DFT results

According to PET-MAD-S 1.6 (machine-learned potential), Ti5Al2C3 (R-3m) (+1% uniaxial strain along [0001]) has a volume of 13.3 Å^3/atom.
At the GGA-PBE level, C6Mo2Ta3V (Pm) shows a volume of 10.6 Å^3/atom.
According to HSEsol, CdS2Zn (P3m1) has a calculated direct gap Eg,dir of 2.426 eV.
At the GGA-PBE level, PbVO2S (P4/mmm) (at 3 GPa) shows a relative volume variation of -2.570 %.
According to GGA-PBE, RuCuAl4 (P4/nmm) (+2% biaxial strain in the (001) plane) has a density of states within about 0.4 eV of the Fermi energy of 0.427 states/eV per atom, a strain energy Es of 6.662 meV atom⁻¹ and an average in-plane stress (tensile positive) of 3.285 GPa.
According to optB88-vdW, Mo2S3Se3Ti (P3m1) has an enthalpy of formation of -1.01 eV/atom.
According to GGA-PBEsol, NiPt2Si4Zr (Pm) (+1.2% [001] uniaxial strain) has a unit cell dimension a of 5.620 Å, a unit-cell parameter b of 3.550 Å, a lattice constant c of 6.114 Å, a theoretical density of 8.883 g/cm³, a mean nearest-neighbour (NN) spacing of 2.426 Å and a shortest Zr nearest-neighbour distance of 2.576 Å.
At the HSE level, rock-salt GaN (Fm-3m) shows a calculated direct gap Eg,dir of 4.096 eV. Experimentally, GaN (2H, P63mc) has a band gap of 3.39 eV (300 K).